DFT results

[r2SCAN] Nb₃Sc₂MgN₆ in C2/m: permittivity at 633 nm (ε1) = -6.0, permittivity at 633 nm (ε2) = 10
[r2SCAN] BiZr₃ in P4/mmm: permittivity at 633 nm (ε1) = -0.42, permittivity at 633 nm (ε2) = 19
[r2SCAN] Zr2MoGa2 in P4/mbm: permittivity at 633 nm (ε1) = 9.4, permittivity at 633 nm (ε2) = 18
[r2SCAN] Ir2CoSi in Cmcm: permittivity at 633 nm (ε1) = 3.4, permittivity at 633 nm (ε2) = 21
[r2SCAN] ThCaH₄ in P4/mmm: permittivity at 633 nm (ε1) = -0.99, permittivity at 633 nm (ε2) = 5.2
[r2SCAN+rVV10] Sr2YPd3Sb4 in P-4m2: permittivity at 633 nm (ε1) = 5.9, permittivity at 633 nm (ε2) = 8.7
[r2SCAN] ZnPd₂IrSc₄ in R3̄m: permittivity at 633 nm (ε1) = -2.0, permittivity at 633 nm (ε2) = 9.9
[r2SCAN] FeMnZr₂ in P4/mmm: permittivity at 633 nm (ε1) = 0.55, permittivity at 633 nm (ε2) = 14
[r2SCAN] Zn₂PtIr in P4/mmm: permittivity at 633 nm (ε1) = -5.5, permittivity at 633 nm (ε2) = 19
[r2SCAN] Pt₂CoHf in I4/mmm: permittivity at 633 nm (ε1) = 9.1, permittivity at 633 nm (ε2) = 21
[r2SCAN+rVV10] CdHg₂Cs₃Br₉ in P3̄m1: permittivity at 633 nm (ε1) = 4.6, permittivity at 633 nm (ε2) = 1.3
[r2SCAN] Au₂CaBaGe₂ in P3̄m1: permittivity at 633 nm (ε1) = 9.8, permittivity at 633 nm (ε2) = 13
[r2SCAN+rVV10] Bi₃Y₄Te in I4/mmm: permittivity at 633 nm (ε1) = 11, permittivity at 633 nm (ε2) = 9.6
[r2SCAN] InCuRuSc in Pmmm: permittivity at 633 nm (ε1) = 3.9, permittivity at 633 nm (ε2) = 17
[r2SCAN] Cu₃Ca₂ in Cmce: permittivity at 633 nm (ε1) = -10, permittivity at 633 nm (ε2) = 8.5
[r2SCAN] CuLa₂N₂ in I4/mmm: permittivity at 633 nm (ε1) = 5.0, permittivity at 633 nm (ε2) = 5.1
[r2SCAN] InZn₂Sc in Ama2: permittivity at 633 nm (ε1) = -2.8, permittivity at 633 nm (ε2) = 21
[r2SCAN] IrRhZr₂Ge₂ in Pmc2₁: permittivity at 633 nm (ε1) = 5.9, permittivity at 633 nm (ε2) = 21
[r2SCAN] AlZn₆Mg₅ in Immm: permittivity at 633 nm (ε1) = -30, permittivity at 633 nm (ε2) = 18
[r2SCAN] Al₃MgLa₁₂ in P4/mmm: permittivity at 633 nm (ε1) = -16, permittivity at 633 nm (ε2) = 28
[r2SCAN] Sc2Ag3Zn4 in P-3m1: permittivity at 633 nm (ε1) = -5.7, permittivity at 633 nm (ε2) = 14
[r2SCAN] Ir₃Li in Imm2: permittivity at 633 nm (ε1) = -5.0, permittivity at 633 nm (ε2) = 36
[r2SCAN] Zr8Co2Pt in C2/m: permittivity at 633 nm (ε1) = 0.12, permittivity at 633 nm (ε2) = 24
[r2SCAN] Ru₂FeNb in Fm3̄m: permittivity at 633 nm (ε1) = 7.9, permittivity at 633 nm (ε2) = 24